r2SCAN predicts that the A15 V3Ge(1 0 0) surface (Pm-3n) (outermost layer a half layer of V, subsurface V2Ge) has a surface energy of 2.4 J/m2.

r2SCAN predicts that the Ba4LaO5(1 0 1) surface (I4) (outermost layer Ba, subsurface O, Ba, O and La) has a work function of 2.4 eV.

r2SCAN with HSE06 band edges predicts that a Cr atom occupying a Ga lattice site in Ga7BN8 (Cm) (Wyckoff 4b, (x, y, z) = (0.34, 0.24, 0.17)) has a unpaired electrons (charge +3) of 0.00, a unpaired electrons (charge +2) of 1, a unpaired electrons (charge +1) of 2, a unpaired electrons (charge 0) of 3 and a unpaired electrons (charge -1) of 4.

r2SCAN with HSE06 band edges gives Mg on Cu's site in Cu2GaAlSe4 (I-42m) (in the growth that favours it most) a formation energy with Fermi level in mid gap of 0.55 eV.